According to PBEsol ΔSCF on r2SCAN+rVV10 geometries, a surface Hf atom (bonded to 6 O, and to Cl of the adsorbate; 1.5 Å below the adsorbate-free surface's top heavy atom; one of 2 alike) beside reacted Si(nPr)Cl3 (split into C3H7Cl2Si (on Hf and O) and Cl (on Hf)) on OH-terminated m-HfO2(-111) (terminal OH: 2.3 nm⁻², bridging OH: 2.3 nm⁻²) (surface coverage 0.76 nm⁻²) (remark: its lab check passed, but had no case like this; its calibration, in a metal, may not carry over; other products may be lower; less sure for a transition metal in a compound) has an EB(Hf 4f7/2) (adsorbate-free surface E_vac = 0, calibrated to one experimental line) of 21.05 eV.